(0001)-oriented α-gallia surface (R-3c), thickness t = 9.0 Å | PBEsol+D3 | theoretical smallest direct gap: 2.925 eV; vs measured: bulk Ga2O3 (α (corundum), R-3c): smallest direct gap = 5.3 eV
(110)-oriented NaCl-type radium oxide surface, thickness t = 4.0 Å | r²SCAN | theoretical smallest direct gap: 2.140 eV